the reaction Co(iPr-dad)2* → Co(iPr-dad)* + iPr-dad* on Co/Si-terminated CoSi(100) precovered with 2.6 CH3 per nm², 1.56 nm² cell, iPr-dad: 1,4-diisopropyl-1,4-diazabutadiene by harmonic transition-state theory on RPBE//rev-vdW-DF2 (remark: the program warned about an electronic state; no saddle, and the path may rise further; may be too fast, as any rise to the separated fragments isn't counted; the reactant is unbound in this method, so this means little) → 200 °C forward rate constant, log10(k/s⁻¹) -10.2, 300 °C forward rate constant, log10(k/s⁻¹) -6.4, 400 °C forward rate constant, log10(k/s⁻¹) -3.7
gas-phase reaction MoO2(acac)2 + SiH3NHSiH3 → MoO2(N(SiH3)2)(acac) + Hacac, second reactant: a molecular model of an imide bridge; surface modeled: silicon nitride; Hacac: acetylacetone (enol), acac: acetylacetonate by transition-state theory with Eckart tunneling on r2SCAN-D4//ωB97X-D3(BJ) (ωB97X-V for some structures) (remark: not checked against measurements) → log10 k_HPL at 100 °C (k in cm³/molecule/s) -18.4, log10 k_HPL at 200 °C (k in cm³/molecule/s) -17.8, log10 k_HPL at 300 °C (k in cm³/molecule/s) -17.4, log10 k_HPL at 400 °C (k in cm³/molecule/s) -17.1
clean m-ZrO2(-111), F atom (bonded to H, and to Zr of the surface; donating an H bond to O) of intact adsorbed HF, adsorbed at an areal density of 0.75/nm² by PBEsol ΔSCF on r2SCAN+rVV10 geometries (remark: its lab check passed, but had no case like this; at best metastable, as a reacted form is lower) → F 1s binding energy (referenced to the vacuum level of the adsorbate-free surface, calibrated to one measured line) 690.95 eV
bare, unpassivated (100) TiN, C atom (in C3H9Si; bonded to 3 H and Si; one of 3 alike) of the adsorbed product of the step SiMe3(NHSiMe3) → SiMe3* + NHSiMe3*, adsorbed at an areal density of 0.86/nm² by r2SCAN ΔSCF on r2SCAN+rVV10 geometries (remark: not checked against measurements; the program warned about the relaxation's electronic state; the product may have lower forms; the hole is probably overscreened in this small cell) → core-level C 1s binding-energy shift (relative to C bonded to 3 H and Si in gaseous SiMe3(NHSiMe3), after adding the adsorbate-free surface's work function) -1.48 eV, final-state (screening) part of the C 1s shift (relative to C bonded to 3 H and Si in gaseous SiMe3(NHSiMe3), after adding the adsorbate-free surface's work function) -1.98 eV
Si(100)-2×1 fully terminated by H–Si–Si–H dimers, reaction Si-H* + Al(OiPr)3 → Si-Al(OiPr)2* + iPrOH (ligand exchange on a hydrogen-ended surface), cell area 1.18 nm² by r2SCAN+rVV10 → outward dipole of the supercell after the reaction and removal of any gaseous by-product, minus that of the pre-reaction surface 0.14 e Å
bare amorphous Al2O3, O atom (bonded to C) of intact adsorbed CO, coverage 0.90 per nm² by PBEsol ΔSCF on r2SCAN+rVV10 geometries (remark: one small patch, and a learned potential made the glass; less sure, as electrons probably drifted into a level that the hole pulls down) → O 1s binding energy (referenced to the vacuum level of the adsorbate-free surface, calibrated to one measured line) 541.41 eV, O 1s core-level shift with respect to the substrate line 4.52 eV
ZrCl4 adsorbed on α-quartz SiO2(10-10) with 7.6 vicinal silanols per nm², coverage 0.76 per nm², intact by r2SCAN+rVV10 → shortest adsorbate–surface Zr–O distance 2.33 Å, shortest H-bond distance r(H···Cl), surface O-H donor 2.14 Å, largest Δr(Zr–Cl) upon adsorption 0.085 Å
amorphous indium zinc oxide with an atomic In:Zn ratio of 1:2, Zn atom (bonded to 3 O; 3.92 Å from the defect) at an O vacancy (charge 0; the missing O was bonded to 2 In and 2 Zn; nearest metals Zn at 1.5 Å, Zn at 1.6 Å, In at 2.3 Å, In at 2.6 Å and Zn at 2.9 Å) by LAK on r2SCAN geometries (remark: such values missed their lab check; a learned potential made the glass) → ⁶⁷Zn quadrupole coupling C_Q (eQV_zz/h) 52.8 MHz
adsorbed WOCl4 on clean CoSi2(111) with a Si–Co–Si triple layer as the outermost layer, molecularly adsorbed at 0.91 per nm² by r2SCAN+rVV10 (remark: partly dissociated, with a bond stretched by over 18%; at best metastable, as a reacted form is lower in r2SCAN+rVV10) → largest Δr(W–O) upon adsorption 0.149 Å
Ni2Al3 (space group P-3m1), Hf on Al's site, the lowest of the inequivalent sites, rich limits set by the pure elements or spontaneous vacancies, ignoring other compounds by DFT-r2SCAN (remark: not checked against measurements) → solution energy of Hf under Ni-rich conditions, relative to bulk Hf -0.02 eV, solution energy of Hf under Al-rich conditions, relative to bulk Hf 1.05 eV
Cl interstitial near the amorphous HfO2/amorphous InGaZn4O7 interface, 3.2 Å into the amorphous InGaZn4O7 from interface 2, bonded to 3 Hf + 1 In + 1 Zn at charge +3, bonded to 2 Zn at charge -1 by HISS (remark: one site in one model; not converged with the cell's size; the same calculation in HSE06 missed its lab check) → effective correlation energy U (negative for negative-U behavior), charge state 0 0.01 eV
amorphous indium gallium oxide with an atomic In:Ga ratio of 2:1, O atom (bonded to 3 In and 1 Ga; 3.10 Å from the defect) at interstitial H (charge -1; as a hydroxyl; nearest metals Ga at 2.4 Å, In at 2.5 Å, In at 2.7 Å, In at 2.9 Å and In at 3.0 Å) by LAK on r2SCAN geometries (remark: such values missed their lab check; a learned potential made the glass; the structure isn't a minimum in HSE06; it may ionize in a larger cell; metals trap two of the electrons, and in HSE06 such forms are almost never as stable as charge +1) → C_Q(¹⁷O) -1.91 MHz
elementary step cyclo[CCH2CH2CHCHCHCH2CH]* + O* -> cyclo[CCH2CH2CCHCH2CHCH]* + OH* on the Ir(100) surface by optB88-vdW//rev-vdW-DF2 (remark: not checked against measurements) → energy change of the surface reaction, each species adsorbed on its own -0.17 eV
Ti (space group P63/mmc), interstitial He at the I2 stacking fault on (0001) by DFT-r2SCAN (remark: not checked against measurements) → segregation energy for the most stable site in the planar fault, with negative values meaning binding -0.507 eV
cubic Y2O3 (space group #206), silicon replacing yttrium, charge 0, spin 1/2, on the Y site with 6 O at a mean 2.28 Å, about C1 symmetry, nucleus: Y with 6 O at 2.20 to 2.65 Å, with the most spin by DFT-HSE06 (remark: this charge is never the stable one) → N↑ − N↓ in the atom's Voronoi cell 0.234 electrons, spin-up minus spin-down s occupation in the atom's PAW sphere 0.018 electrons, atomic p spin population ρ_p (PAW sphere) 0.035 electrons, d-projected spin magnetization within the atom's PAW sphere 0.101 electrons, atomic f spin population ρ_f (PAW sphere) 0.002 electrons
amorphous gallium zinc oxide with an atomic Ga:Zn ratio of 1:2, O atom (bonded to 1 Ga and 2 Zn; 3.75 Å from the defect) at an O vacancy (charge +2; the missing O was bonded to 4 Zn; nearest metals Zn at 2.4 Å, Zn at 2.5 Å, Zn at 2.7 Å, Zn at 2.8 Å and Zn at 3.2 Å) by DFT-r2SCAN (remark: such values missed their lab check; a learned potential made the glass) → C_Q(¹⁷O) 5.24 MHz, asymmetry η_Q of the quadrupole coupling tensor 0.33